DFT results

| Compound | Space group | Case | Functional | Remark | Result |
|---|---|---|---|---|---|
| TiN(100) with one Ti at 0.2 Å depth replaced by Ru | - | - | rev-vdW-DF2 | this method missed its lab check on pure metals | substitution energy of Ru for Ti relative to bulk Ru and bulk Ti 4.69 eV; energy of segregation from the corresponding site 4.2 Å deep to this site (negative if favorable) -0.62 eV |
| amorphous WO3 | - | reaction W-O + H2O → W-OH + H-O of one molecule with one W-O bond, at one 2.06 Å bond picked for a low transition state, with the attacked W bonded to 6 O, and the leaving O to 2 W at an angle of 105° to the bond | r²SCAN+rVV10 | this method missed its lab check on reaction energies; a learned potential made the glass; other bonds change too; its cells are open ones, with large voids; the search is unsure in glasses with a metal; the molecule falls apart with no barrier; includes a lasting rearrangement of the glass | reaction Gibbs energy at 25 °C and 1 bar partial pressure of each gas -0.32 eV; reaction Gibbs energy at 400 °C and 1 bar partial pressure of each gas 0.31 eV; reaction Gibbs energy at 900 °C and 1 bar partial pressure of each gas 1.11 eV |
| RuAl(110) with 1.0 Cl per nm² on its terrace | - | etch step *RuCl3 + *Cl → RuCl4(g) (the Ru is an adatom, and takes Cl from the terrace), 1.00 nm² cell | RPBE//r²SCAN+rVV10 | not checked against measurements; a structure isn't fully relaxed; its electronic state is in doubt; r2SCAN+rVV10's magnetism here may be an artefact; the open-shell product is less sure | E_rxn to the isolated products 3.80 eV; energy cost of releasing the gaseous product from its lowest adsorbed form found 4.20 eV |
| Zn₂SnO₄ (P₄₁₂₂) with 12.5% of the Zn sites occupied by Zr (3.1×10²¹ cm⁻³) | - | ordered neutral dopants, site CN = 4 (O neighbors), undoped-host lattice (r2SCAN), site sym. 1, w/o SOC | HSE06 on r²SCAN geometries | not checked against measurements; the host is distorted throughout the cell; another form is close in energy, and other methods may prefer it | computed first moment of the lowest in-gap impurity band above the VBM 0.12 eV; computed bottom of the lowest impurity band in the gap, above the valence band edge 0.06 eV; computed upper edge of the lowest in-gap impurity band above the VBM 0.17 eV; electron filling of the lowest impurity band in the bandgap 100 %; fraction on Zr of the lowest impurity band in the gap 0.0 %; weight on atoms neighboring Zr of the lowest impurity band in the band gap 7 % |
| amorphous In-Ga-Zn oxide (In:Ga:Zn = 1:1:2) | - | Zn atom (neighbours O at 1.94, 1.98 and 2.08 Å; H at 1.66 Å; nearest metal Zn at 2.68 Å; 1.66 Å from the defect) at an O vacancy holding one H (charge +1; as H on metal; the missing O was bonded to 1 In and 2 Zn; nearest metals Zn at 1.9 Å, Zn at 1.9 Å, In at 2.8 Å, Ga at 3.2 Å and Ga at 3.4 Å) | r²SCAN ΔSCF | not checked against measurements; a learned potential made the glass; without the cell's charged background, about 0.2 eV higher per unit of positive charge | Zn 2p chemical shift in binding energy, referenced to the average of all Zn sites in the defect-free film 0.56 eV |
| alpha-Ge | - | S–O defect pair (S(Ge)–Oᵢ), most favourable atomic arrangement for each defect charge | hybrid DFT (HSE06) | - | lowest eigenvalue of the elastic dipole tensor in charge state +2, with the Fermi level at the VBM (positive for lattice expansion) 3.0 eV; intermediate principal value of the elastic dipole tensor (positive = expansive) for charge state +2, Fermi level at the VBM 4.5 eV; most positive principal value of the elastic dipole tensor for charge state +2, Fermi level pinned at the VBM (positive for an expansive defect) 14.4 eV |
| Al₈SbAs₇ | F-43m | Co interstitial, ordered compound, μi set to the pure elements | rev-vdW-DF2 with HSE06 band edges | a lower state may be missing; not checked against measurements | defect formation energy E^f for a mid-gap Fermi level 1.78 eV; most stable charge state with the Fermi level at midgap 1 e |
| amorphous oxide of In and Zn in the atomic ratio 1:3 | - | O atom (bonded to 4 Zn; 3.85 Å from the defect) at interstitial H (charge +1; as a hydroxyl; nearest metals Zn at 2.3 Å, In at 2.5 Å, In at 2.5 Å, In at 2.7 Å and In at 2.8 Å) | LAK on r²SCAN geometries | such values missed their lab check; a learned potential made the glass | ¹⁷O quadrupolar coupling constant C_Q 1.44 MHz |
| near-interface Ga vacancy in a pseudomorphic Al₀.₅Ga₀.₅N/GaN(0001) heterostructure | - | GaN side of interface 1, the Ga-face (0001) of GaN facing Al₀.₅Ga₀.₅N, 6.2 Å in, 4 N neighbours | hybrid DFT (HSE06) | one site in one model; the defect moves or rebonds away from this site | net spin moment, q = +2 1 μB; shortest N···N separation across the vacancy, charge state +2 1.43 Å; largest Hirshfeld-projected spin on any one atom, an N atom, charge state +2 0.43 μB |
| mono-H-terminated diamond(100)-(2×1) with one H per dimer atom | - | etch step (*C)2(*CH)CH + H2O(g) → (*C)2CH(OH) + *CH2 (H2O breaking the C-C dimer bond), 1.01 nm² surface cell | r²SCAN+rVV10 | this method missed its lab check on barriers; the saddle may be that of another motion | energy barrier from the adsorbed reactants to the transition state 3.48 eV; ΔETS vs. isolated reactants 3.32 eV; reverse activation energy 1.72 eV; overall barrier height (largest energy of any state relative to any preceding state) 3.48 eV |
| wurtzite ZnO | P63mc | Ag on Zn's site next to a vacancy of O, charge 0, spin 1/2, about Cs symmetry, nucleus: O with 4 Zn at 1.94 to 1.99 Å, 3.5 Å from the atom with the most spin, mean of 2 alike | PBEsol on HSE06 geometries | this charge is never the stable one | ¹⁷O Fermi contact term -9.69 MHz; anisotropic part b of the ¹⁷O hyperfine interaction (A∥ = a_iso + 2b) -4.24 MHz; eQV_zz/h at the ¹⁷O nucleus -0.80 MHz; Voronoi spin population of the atom 0.028 electrons |
| reaction H2* + I* → HI* + H* on Al/Cu-terminated θ-CuAl2(101) | - | - | optB88-vdW//rev-vdW-DF2 | the same calculation in rev-vdW-DF2 missed its lab check | barrier height from the separately adsorbed reactants 1.35 eV |
| the reaction SiH2I2* → SiH2I* + I* on Si-terminated Mo3Si(110) precovered with 8.9 Cl per nm² | - | 1.35 nm² cell | harmonic transition-state theory on optB88-vdW//rev-vdW-DF2 | the same calculation in rev-vdW-DF2 missed its lab check on clean surfaces' barriers; the layer rearranges into a higher form than its reference, and a lower one may exist | log10 kb (s⁻¹ per site, unit coverages) at 300 °C 0.1; log10 of the reactive sticking coefficient at 300 °C, neglecting site blocking by the layer -28.7 |
| aqueous hydrolysis of the Si-O bond joining SiF₃ and OSi(CH₃)₃ in a silylated-oxide or low-k-film cluster model, with water as the only reagent | - | +3 explicit H2O, pure H2O, associative | ωB97M-V/SMD//B3LYP-D4 | this method missed its lab check; no saddle was found, so a constrained structure stands in for it | Gibbs free energy change at 25 °C from the separated reactants to transition state 1 (Si-O bond-forming step) 30.6 kJ/mol |
| dissociation of adsorbed Ti(CH₃)₂ into adsorbed Ti(CH₃) and CH₃ on Si/Ti-terminated C54-TiSi₂(131) (axis setting a < b < c) | - | - | rev-vdW-DF2 | this method missed its lab check; the surface itself rearranges; no saddle was found on the path | ΔE_max of the proposed path vs. adsorbed reactant 1.20 eV |
| SiO₂(101) (α-cristobalite, OSiMe3: 2.4 nm⁻², OH: 2.4 nm⁻²) | - | S atom (bonded to C and Si of the surface) of reacted atomic S (turned into CH3S (with CH3 from the slab, on Si)), θ = 0.61 nm⁻² | PBEsol ΔSCF on r²SCAN+rVV10 geometries | not checked against measurements; one of several forms of this termination; other products may be lower | XPS chemical shift of S 2p3/2 vs. S bonded to 2 H in H₂S(g) -2.97 eV |